DFT results

We ran LAK on ordered WSi0.5Ge1.5 in Amm2, #38 (remark: doubtful: it includes the strain energy of another functional's geometry) and found that its WSi2–WGe2 mixing energy (Cmcm endmembers as reference) is 27.21 meV per atom.
We ran LAK on W2Si3Ge in Amm2 (remark: doubtful: it includes the strain energy of another functional's geometry) and found that its WSi2–WGe2 mixing energy (Cmcm endmembers as reference) is 28.51 meV per atom.